HgZn5S5Se [P3m1], -1.6% uniaxial strain along [0001] / Stillinger-Weber (force field) / volume per atom: 21.1 Å³ per atom
AgCuBi2O2S2 [P-4m2] / MACE-MPA-0+D3(BJ) (machine-learned potential) / volume per atom: 16.6 Å³ per atom
SrCdH4F8 [F222] / PBEsol / volume per atom: 11.3 Å³ per atom
ScAuSnS3 [Cmcm] / PET-OMat-S (machine-learned potential) / volume per atom: 23.0 Å³ per atom
HfO3 [Cmcm] / rev-vdW-DF2 / volume per atom: 11.7 Å³ per atom
MgHgBeS3 [P3m1] / PET-OMAD-S+D3(BJ) (machine-learned potential) / volume per atom: 19.8 Å³ per atom
Ti2Ni3 [Cmcm] / PBEsol / volume per atom: 12.4 Å³ per atom
Pd2Sn3 [P-3m1] / PBEsol / volume per atom: 21.0 Å³ per atom